Simulation summary

Within r2SCAN+rVV10, monolayer Ga2S2Se in the α-In2Se3 structure with atomic sequence S–Ga–S–Ga–Se from bottom to top (the polar form is the one with its fourfold metal below, uniform polarization reversal at fixed lattice, starting with the fourfold metal below and sixfold above, s is the path length over all atoms) (remark: not checked against measurements) is found to have a height of the central anion layer above the metals' mean position at s = 4.28 Å of -0.33 Å.